formula, space group, system, theory, remark, result
zinc-blende GaAs, F-43m, "As on Ga's site next to Te on As's site, charge +1, atom: Te with 3 Ga at 2.64 Å, part of the defect", PBEsol ΔSCF on r²SCAN geometries, "such values missed their lab check, which had only other elements; one k-point can split like atoms by about 0.3 eV", core-level Te 3d binding-energy shift (relative to Te on As's site at charge +1) -0.49 eV
cadmium telluride, -, "v_Te-v_Te pair, charge +2, atom: Te with 4 Cd at 2.78 to 2.92 Å, 4.6 Å from the defect", r²SCAN ΔSCF, "such values missed their lab check, which had only other elements", core-level Te 3d binding-energy shift (relative to the perfect crystal) 0.76 eV; initial-state part of the Te 3d shift (relative to the perfect crystal) 0.76 eV; final-state (screening) part of the Te 3d shift (relative to the perfect crystal) 0.00 eV